First-principles data

Calculations on monoclinic SnVS4 (P2/m) (+1.6% uniaxial strain along [001], other dimensions held) with PBE+D3(BJ) yield a density of electronic states g(E) within roughly 0.2 eV on either side of the Fermi level of 0.462 states/eV per atom, a spin polarisation near the Fermi level of 57.14 %, a largest on-site spin moment of 0.796 μ_B, a strain energy Es of 2.107 meV per atom and a uniaxial normal stress (compression negative) of 2.270 GPa.